TiCeGe (P4/nmm); GGA-PBE; K_0: 66 GPa